DFT results

[r2SCAN] NbFeSn (Pnma, #62): K0 = 135 GPa
[r2SCAN] FeCoB8 (Pmn2_1, #31): K0 = 272 GPa
[r2SCAN] AlHf3N2 (P6_3/mmc, #194): K0 = 193 GPa
[r2SCAN] HfNb31Ge15B (Cm): K0 = 187 GPa
[r2SCAN] Hf3Au4Sn4 (I-42m, #121): K0 = 107 GPa
[r2SCAN] Be4GeN4 (P4_2/nmc, #137): K0 = 209 GPa
[r2SCAN] KLaBi2O5 (Pnma): K0 = 51 GPa
[PBEsol] Y10Ga2TeS7 (Pm, #6): K0 = 85 GPa